wurtzite AlN (space group P63mc), W on Al's site, charge +1, spin 1, about C3v symmetry, nucleus: Al with 4 N at 1.86 to 1.92 Å, 2.96 Å from the atom with the most spin, mean of 3 alike by PBEsol on HSE06 geometries (remark: the isotropic part lacks core polarization) → ²⁷Al Fermi contact coupling A_iso 21.3 MHz, ²⁷Al anisotropic hyperfine constant b (A∥ = a + 2b) 0.84 MHz
corundum (Al2O3), point defect Ag(i), charge +2, spin 1/2, about Ci symmetry, nucleus: Al with 6 O at 1.79 to 2.10 Å, 2.3 Å from the atom with the most spin, mean of 2 alike by r2SCAN on HSE06 geometries (remark: the isotropic part lacks core polarization) → ²⁷Al Fermi contact coupling A_iso -8.83 MHz, ²⁷Al anisotropic hyperfine constant b (A∥ = a + 2b) -0.33 MHz